First-principles data

When IrCuLa2As2O2 (space group P-4m2) (-3% biaxial strain in the (001) plane) is calculated with HSE06, the calculated band gap is 0.00 eV.

We ran HSE12s on NiTiSc (space group Pnma) and found that its calculated band gap is 0.00 eV.

When C10H10Br2N2 (space group P-1) (at 3 GPa) is calculated with HISS, the calculated band gap is 2.18 eV.

We ran HSE06 on Zn6CTeCl6 (space group P4/mmm) and found that its calculated band gap is 0.00 eV.

We ran HSE06 on magnesium titanate (MgTiO3) (space group Cmcm) (on the lattice of MgSiO3) and found that its calculated band gap is 3.05 eV. Experiment gives unstrained MgTiO3 (geikielite, R-3) a band gap of 3.7 eV.

When ordered PbMg0.5Zn0.5Se2 (space group Pmmm) is calculated with vdW-DF2, the calculated band gap is 0.00 eV.

We ran r2SCANh on PdTe2Br6 (space group P-1) (at 6 GPa) and found that its calculated band gap is 1.03 eV.

We ran SOGGA11 on ordered Sn0.2Ge0.8Se (space group Immm) and found that its calculated band gap is 0.00 eV.